DFT results

With r2SCAN+rVV10, we obtain for C18H32Cl2N2O4 (P-1) a K0 of 13 GPa. Calculations on EuGa2 (P6/mmm) with r²SCAN yield a K0 of 52 GPa. Calculations on Pt2CoAl (I4/mmm) with r²SCAN yield a K0 of 216 GPa. Calculations on ZrAgIn (P-6m2) with r²SCAN yield a K0 of 102 GPa.